First-principles data

[revPBE] La2HfZrO7 (Imma) (remark: doubtful: it includes the strain energy of another functional's geometry): energy of mixing from La2Zr2O7 and La2Hf2O7 in the Fd-3m structure = 0.189 meV/atom